Calculated properties

Pd in place of one Mo atom 0.7 Å below the stepped Mo(321) surface / BEEF-vdW on rescaled rev-vdW-DF2 geometries (remark: the same calculation in rev-vdW-DF2 missed its lab check on pure metals) / ΔE_sub (Pd from Pd(s), Mo to Mo(s)): -0.21 eV / solute segregation energy (zero at the corresponding site 4.0 Å deep, negative where this site is more stable): -1.09 eV
CH3CHCH3* → CH3CHCH2* + H* on the Si/Ti-terminated C54-TiSi2(131) surface (lattice parameters a < b < c) / optB88-vdW//rev-vdW-DF2 (remark: not checked against measurements) / reaction energy with each species adsorbed separately: 0.17 eV
amorphous In-Ga-Zn oxide (In:Ga:Zn = 1:3:6), O atom (bonded to 2 Ga and 2 Zn; 3.23 Å from the defect) at an O vacancy holding one H (charge +1; as H on metal; the missing O was bonded to 4 Zn; nearest metals Zn at 1.8 Å, Zn at 2.1 Å, Zn at 2.7 Å, Zn at 2.8 Å and Ga at 3.5 Å) / HSE06 on r2SCAN geometries (remark: such values missed their lab check; a learned potential made the glass) / ¹⁷O NMR quadrupolar coupling parameter C_Q: 3.38 MHz
bare TiN(100), O atom (in CH3O; bonded to C, and to Ti of the surface) of the adsorbed product of the step MeOH → OMe* + H* (MeOH dissociates at a bond to H), coverage 0.86 per nm² / RPBE ΔSCF on r2SCAN+rVV10 geometries (remark: not checked against measurements; the program warned about the relaxation's electronic state; the product may have lower forms) / core-level O 1s binding-energy shift (relative to O bonded to H and C in gaseous MeOH, after adding the adsorbate-free surface's work function): -5.32 eV
HfO2 (hafnium(IV) oxide) [Pca21], F-La pair (F_O–La_Hf), charge -1, spin 1/2, on the O site with 3 Hf at a mean 2.10 Å, about C1 symmetry, nucleus: La with 7 O at 2.20 to 2.77 Å and 1 F at 2.47 Å, part of the defect, 3.82 Å from the atom with the most spin / DD-PBE0 on HSE06 geometries (remark: hardly checked against measurements for such a metal; this charge is never the stable one; the electron may be partly the host's own; the isotropic part lacks core polarization) / isotropic HFCC for lanthanum-139: 2.76 MHz / anisotropic ¹³⁹La hyperfine coupling constant b (A∥ = a + 2b): 0.82 MHz
cristobalite-like germanium(IV) selenide [I-42d], Fe interstitial (Fe_i) / r2SCAN+rVV10 with HSE06 band edges (remark: a lower state may be missing; less sure for a partly filled d or f shell) / E(2+/+) - E_VBM: 0.69 eV / E_CBM - E(2+/+): 1.69 eV / E(+/-) - E_VBM: 1.80 eV / E_CBM - E(+/-): 0.58 eV
polar Pca2₁ HfO2 containing Lu on 6.25% of cation sites together with compensating O-site vacancies on 1.56% of O sites, in-plane cell vectors of the polar phase's (001) plane scaled by -2% biaxial strain, own orientation of lowest energy, one special quasi-random Hf30Lu2O63 cell / r2SCAN (remark: not checked against measurements) / total energy relative to the ferroelectric orthorhombic (Pca2_1) film: -24.2 meV per formula unit
Ta4N5 [I4/m], Au on Ta's site / PBEsol on r2SCAN geometries (remark: not checked against measurements) / dissolution energy of Au with elemental bulk Au and Ta as reference states: 6.76 eV